Calculated properties

Within ωB97X-D3(BJ), an intermediate in the gas-phase ligand-exchange reaction IrCl(CO)3 + SiH2Cl2 → IrH(CO)3 + SiHCl3 (singlet state, reacting bonds present: old Ir–Cl and new Ir–H only) is found to have an entropy at 298 K and 1 bar relative to the separated reactants of -169.4 J/(mol K), a Ir-Si distance (additional bond between the two reactants) of 2.38 Å, a Ir-Si Mayer bond order (additional bond between the two reactants) of 0.75 and a total Hirshfeld charge on the first reactant's atoms of 0.16 e. C54-TiSi2(001), restructured from the clean surface, after adsorbing 7.7 N per nm² (surface area of 1.57 nm² per cell) was studied in r²SCAN+rVV10 (remark: a rebuilt layer, which a real surface needn't reach), where its mean Bader charge before the modification (surface Si bonded to 1 N of the added atoms) equals -0.63 e, its mean Bader charge after the modification (surface Si bonded to 1 N of the added atoms) equals 0.42 e, its mean length of the intact back bonds to Si, Ti before the modification (surface Si bonded to 1 N of the added atoms) equals 2.593 Å and its mean length of the intact back bonds to Si, Ti after the modification (surface Si bonded to 1 N of the added atoms) equals 2.602 Å. Within LAK on r²SCAN geometries, the 48 In atoms in amorphous indium gallium oxide with an atomic In:Ga ratio of 2:1 (quenched structure 8, no defects) (remark: such values missed their lab check, which had only other elements; a learned potential made the glass) is found to have a mean size of the quadrupole coupling C_Q of ¹¹⁵In (over all) of 215 MHz, a mean size of the quadrupole coupling C_Q of ¹¹⁵In (over the 14 bonded to 5 O) of 218 MHz, a mean size of the quadrupole coupling C_Q of ¹¹⁵In (over the 30 bonded to 6 O) of 214 MHz and a mean size of the quadrupole coupling C_Q of ¹¹⁵In (over the 4 bonded to 7 O) of 218 MHz. Within DFT-r2SCAN, a silver interstitial defect in zincblende zinc sulfide (#216) (lowest-energy structure on the migration pathway) (remark: a rival form or path lies close; not checked against measurements) is found to have a relaxation volume (charge +1, Fermi level at the valence band top) of 20.0 Å³ and a relaxation volume (charge +1, Fermi level at the conduction band bottom) of 29.4 Å³. Within DFT-r2SCAN, an O atom (bonded to 3 Zn; 2.75 Å from the defect) at an O vacancy with one H 3.8 Å away (charge -1; as H on metal; the missing O was bonded to 2 Ga and 1 Zn; the metals nearest to the vacant site are Zn at 1.7 Å, Ga at 1.8 Å, Zn at 2.1 Å, Zn at 2.4 Å and Zn at 2.8 Å) in amorphous gallium zinc oxide with an atomic Ga:Zn ratio of 1:2 (remark: not checked against measurements; a learned potential made the glass; metals trap two of the electrons, and in HSE06 such forms are almost never as stable as charge +1; without the cell's charged background, about 0.2 eV higher per unit of positive charge; with the core hole its sign may differ) is found to have an initial-state O 1s binding-energy shift (relative to its element's mean in the defect-free film) of -0.78 eV and an initial-state O 1s binding-energy shift (relative to the same atom without the defect) of -0.24 eV. Within DFT-r2SCAN, an O atom (bonded to 3 Al at 1.73 to 1.82 Å; 2.6 Å from the defect's centre; 3.7 Å into the amorphous Al2O3 from the electrode's outer plane) at N on O's site (2.1 Å into the amorphous Al2O3 from the electrode's outer plane) in a stack of Al2O3 (amorphous) contacted on both sides by TiN(001) (remark: one small model of the interface; the stack has a lower, rebuilt form) is found to have a Bader charge of O (ground state) of -1.73 e and a gain of electrons on the atom with a core hole (in the bands within about 1 eV of the Fermi level) of 0.00. Within rev-vdW-DF2, an adlayer of atomic F on Rh(100) (1.16 nm² cell) is found to have a work function (0.9 per nm²) of 5.55 eV, a mean Bader charge per adsorbate (0.9 per nm²) of -0.61 e, a work function (2.6 per nm²) of 5.92 eV, a mean Bader charge per adsorbate (2.6 per nm²) of -0.59 e, a work function (5.2 per nm²) of 6.42 eV and a mean Bader charge per adsorbate (5.2 per nm²) of -0.58 e. Nb-N bond breaking by aqueous H3PO4 etchant on surface-oxidized Nb nitride (surface cluster model NbO(OH)2-NHNbO(OH)2) (with 3 extra explicit water molecules and 1 M etchant, route where the new group first attaches to the metal) was studied in r²SCAN-D4/SMD//B3LYP-D4 (remark: this method missed its lab check; the metal has fewer neighbors than in many solids, so may react far more easily than its film; the metal may hold too few waters; ωB97M-V's barriers on metals are below measured ones; forms with a further bridge, which can be much lower, were left out), where its Gibbs energy barrier at 25 °C (largest rise from the reactants or any minimum reached first) equals 30.5 kJ/mol and its log10 of the Eyring rate per bond in s⁻¹ (25 °C, 1 mol/L of etchant) equals 7.5. Within r²SCAN+rVV10, AlInTe3 quintuple layer of α-In2Se3 type (Te-In-Te-Al-Te from the top) (coherent P reversal, clamped lattice, initial state: fourfold metal bottom, sixfold top, s = path length in all-atom coordinates, polar form = fourfold metal below) (remark: not checked against measurements) is found to have an energy relative to the start at s = 2.99 Å of 154.8 meV per 5-atom cell, an energy relative to the start at s = 3.5 Å of 156.6 meV per 5-atom cell, an energy relative to the start at s = 3.89 Å of 158.1 meV per 5-atom cell, an energy relative to the start at s = 4.42 Å of 166.0 meV per 5-atom cell, an energy relative to the start at s = 4.65 Å of 146.1 meV per 5-atom cell and an energy relative to the start at s = 4.9 Å of 90.4 meV per 5-atom cell. the reaction Ru(chd)(CO)3* → Ru(CO)3* + chd* on Ru(10-15) precovered with 5.9 O per nm² (1.69 nm² cell, chd: 1,3-cyclohexadiene) was studied in r²SCAN+rVV10//rev-vdW-DF2 (remark: the same calculation in rev-vdW-DF2 missed its lab check on clean surfaces' barriers; the barrier may be far too high, as the path may not begin at the reactant's lowest pose; the layer rearranges into a higher form than its reference, and a lower one may exist; the search may have missed a lower arrangement of the layer; DFT didn't follow the whole path), where its energy of the transition state relative to the gas-phase reactant equals -1.34 eV. Within rev-vdW-DF2, the reaction AlH(MeCp)* → Al(MeCp)* + H* on Al-terminated D023-ZrAl3(110) is found to have a Al-H distance in the transition state (breaking bond) of 2.45 Å, a magnitude of the transition state's imaginary frequency (rigid slab) of 121 cm-1, a net Bader charge on the adsorbate in the transition state of -0.67 e and a zero-point correction to the forward barrier of -0.02 eV. wurtzite GaN with Mg on 12.5% of the cation sites and W on 4.17% of the cation sites (stress-free, one quasi-random Ga40Mg6W2N48 cell) was studied in DFT (LDA) (remark: not checked against measurements), where its lattice constant a equals 3.191 Å and its lattice constant c equals 5.155 Å. Within RPBE, a Pt adatom on Hf(0001) (remark: the same calculation in r2SCAN+rVV10 missed its lab check on metal adatoms; the slab's magnetism may be an artefact) is found to have an adsorption energy from the free atom (negative if bound) of -6.902 eV. Bromine substituting for fluorine in rutile magnesium fluoride (chemical potentials referenced to the elemental phases) was studied in DFT-HSE06 (remark: not checked against measurements), where its formation energy with Fermi level in mid gap equals 5.55 eV, its most stable charge with Fermi level in mid gap equals 0.00 e, its formation energy with Fermi level at valence band top (charge +4) equals -0.15 eV, its formation energy with Fermi level at valence band top (charge +3) equals 0.56 eV, its formation energy with Fermi level at valence band top (charge +2) equals 1.27 eV and its formation energy with Fermi level at valence band top (charge +1) equals 3.24 eV. Within ωB97M-V//ωB97X-D3(BJ), the gas-phase abstraction Rh(EtCp)(cod) + H → Rh(cyclo[C(CHCH3)CHCHCHCH])(cod) + H2 (cod: 1,5-cyclooctadiene) is found to have a Eckart tunneling factor at the highest transition state (100 °C) of 3.1, a Eckart tunneling factor at the highest transition state (200 °C) of 2, a Eckart tunneling factor at the highest transition state (300 °C) of 1.6 and a Eckart tunneling factor at the highest transition state (400 °C) of 1.4. The band of the wag of NH2 bonded to Hf and Si (mixed with the skeletal bend at Si bonded to four N; the lower in wavenumber of 2 such; one mode per cell) at the reacting site after the step N-HfCl(NH2)2* + NH3 → N-Hf(NH2)3* + HCl (earlier: HfCl4 binds at N-H and loses Cl as HCl, then NH3 replaces the grafted group's Cl with NH2, releasing HCl (twice)) on β-Si3N4(0001) with surface densities of 6.0 nm⁻² for NH2 and 6.0 nm⁻² for NH (in-plane cell area of 1.5 nm²) was studied in r²SCAN+rVV10 (remark: such values missed their lab check in r2SCAN+rVV10; the product may have lower forms; less sure, as it couples to atoms that were held), where its harmonic wavenumber equals 773 cm-1.